DFT results

We ran r2SCAN on Ag4Cd3Sn (Pmma) and found that its density is 9.47 g/cm³, its cohesive energy is 2.25 eV/atom and its states at Fermi level is 0.28 per eV per atom.
We ran r²SCAN with HSE06 band edges on the Be/CdS(000-1) interface (remark: this method failed a lab check: a barrier's change between two contacts on one III–V crystal; this method failed a lab check: a barrier's change between two nitrides or other such compounds on Si or Ge) and found that its electron barrier is -0.220 eV and its hole barrier is 2.38 eV.
When Ba6SbP3 (I-42d) is calculated with HSE06, the calculated band gap with spin-orbit coupling is 0.42 eV.
When SbI3 on HfSSe is calculated with r²SCAN+rVV10 with HSE06 band edges (remark: this method failed a lab check: barrier for holes), the hole barrier from the lower sheet into the upper is 0.265 eV.
We ran r²SCAN+rVV10 on BaMg$_2$Sb$_2$(0001) (P-3m1) grown on Si$_2$CN$_4$(100) (Aea2) and found that its work of separation is 1.04 J/m², its shortest distance across is 1.97 Å and its interface dipole is -1.12 eV.
We ran HSE06 with r²SCAN's spin-orbit shift on WSSe on PtTeSe and found that its calculated lower sheet's gap is 1.13 eV and its calculated upper sheet's gap is 1.90 eV.
When Pnma BaCu2Se2(001) on F-43m AlSb(110) is calculated with r²SCAN+rVV10 with HSE06 band edges, the valence offset (film less substrate) is -0.0863 eV and the conduction offset (film less substrate) is 0.0493 eV.
We ran r²SCAN+rVV10 with HSE06 band edges on the BiF$_3$(010) (Pnma)/GaN(100) (F-43m) heterointerface and found that its valence offset (film less substrate) is -1.72 eV.
We ran r²SCAN+rVV10 with HSE06 band edges on R-3m NiBr2(0001) on R-3m Sb2Te3(0001) and found that its valence offset (film less substrate) is -2.23 eV and its conduction offset (film less substrate) is 0.839 eV.
We ran r²SCAN+rVV10 on Pm-3n V3Sb(110) on R-3m PdCoO2(0001) and found that its work of separation is 6.03 J/m², its shortest distance across is 2.33 Å and its contact potential is -0.678 eV.
We ran r²SCAN+rVV10 on KF(100) (Fm-3m) grown on LiBr(100) (Fm-3m) and found that its work of separation is 0.311 J/m², its shortest distance across is 2.86 Å and its interface dipole is -1.78 eV.
When the In$_{0.625}$Ga$_{0.375}$As–InAs$_{0.1875}$P$_{0.8125}$ heterointerface, (001) orientation, at the in-plane lattice constant of InP is calculated with HSE06 with spin–orbit coupling, the electron barrier from the first layer into the second is 0.287 eV, the hole barrier from the first layer into the second is 0.343 eV, the calculated first layer's gap is 0.536 eV and the calculated second layer's gap is 1.17 eV.
We ran r²SCAN+rVV10 on Fm-3m Ag(111) on P63/mmc MgMoN2(0001) (remark: this method failed a lab check: work of separation) and found that its work of separation is 1.75 J/m².
When 1L-α-In$_2$Se$_3$ (octahedral In down) contacted by PdTe$_2$ is calculated with r²SCAN+rVV10, the unrelaxed work of separation is 0.335 J/m², the spacing is 3.03 Å, the work function of the contact is 4.78 eV and the change of vacuum level on adding the sheet is -0.925 eV.
We ran r2SCAN on Ni$_2$ZrGe (nickel zirconium germanide) (P6$_3$/mmc, #194) and found that its volume is 14.2 Å³/atom.
We ran dielectric-dependent PBE0 on the a-Sr$_{0.6}$Y$_{0.4}$O$_{1.2}$/4H-SiC insulator-semiconductor interface (remark: a learned potential made the glass) and found that its calculated insulator gap is 4.92 eV.
We ran r²SCAN+rVV10 with HSE06 band edges on Fm-3m PbTe(100) on I41/amd ZrSiO4(110) and found that its valence offset (film less substrate) is 4.62 eV and its conduction offset (film less substrate) is -1.48 eV.
When Cr$_3$Si(100) (Pm-3n) grown on MgSe$_2$(100) (Pa-3) is calculated with r²SCAN+rVV10, the shortest distance across is 2.41 Å and the interface dipole is -1.02 eV.
When SrCN$_2$(01-12) (R-3m) grown on Ca$_3$AsN(100) (Pnma) is calculated with r²SCAN+rVV10, the work of separation is 0.911 J/m², the shortest distance across is 2.40 Å and the interface dipole is 0.602 eV.
When the Fe(110)/CaCO$_3$(10−14) interface is calculated with r²SCAN+rVV10, the spacing is 2.21 Å.
We ran r²SCAN+rVV10 on Pt$_2$Si$_3$(0001) (P6$_3$/mmc) grown on Ru(0001) (P6$_3$/mmc) and found that its work of separation is 3.96 J/m², its shortest distance across is 2.30 Å and its contact potential is -0.391 eV.
When the In$_2$Si$_2$O$_7$(110) (C2/m)/Ar(111) (Fm-3m) heterointerface is calculated with r²SCAN+rVV10 with HSE06 band edges, the valence offset (film less substrate) is 2.32 eV and the conduction offset (film less substrate) is -3.31 eV.
We ran r²SCAN+rVV10 on Mg$_2$ScO$_3$ (magnesium scandium oxide) (Immm, #71) (partner: Mg(0001), face: (0 1 0)) and found that its work of adhesion to Mg(0001) by r2SCAN+rVV10 is 1.59 J/m².
When Ba$_2$TiSi$_2$O$_8$(110) (P4bm) grown on CuGaS$_2$(101) (I-42d) is calculated with r²SCAN+rVV10, the work of separation is 1.05 J/m², the shortest distance across is 1.84 Å and the interface dipole is -0.701 eV.